{"compound": "interstitial H at the (011) twin boundary in MnP-type NiSi", "system": "1.51 solute atoms per nm²", "method": "RPBE", "remark": "not checked against measurements", "ΔE_seg, most stable site, referenced to the like site in bulk NiSi (negative for binding) [eV]": -0.11}